compound & space group & method & R(450 nm) [%] & R(550 nm) [%] & R(633 nm) [%] & R(650 nm) [%] \\
\hline
tetragonal NiRh$_{2}$Pd & P4/mmm & r2SCAN & 71 & 73 & 75 & 76 \\
tetragonal Pt$_{9}$AgGa$_{2}$ & P4/mmm & r2SCAN & 62 & 65 & 62 & 62 \\
orthorhombic LaNiSi$_{2}$ & Cmcm & r2SCAN & 44 & 46 & 49 & 49 \\
tetragonal CaSn & I4/mmm & r2SCAN & 46 & 51 & 55 & 56 \\
orthorhombic Pt$_{2}$GaGe & Pmmn & r2SCAN & 52 & 57 & 55 & 55 \\
tetragonal La$_{2}$Ni$_{4}$ZnGe$_{3}$ & P-4m2 & r2SCAN & 42 & 49 & 57 & 57 \\
monoclinic Sr$_{3}$IrC$_{4}$ & C2/m & r2SCAN & 34 & 34 & 33 & 33 \\
In4BiTe2 & I41/amd & r2SCAN+rVV10 & 53 & 57 & 56 & 55 \\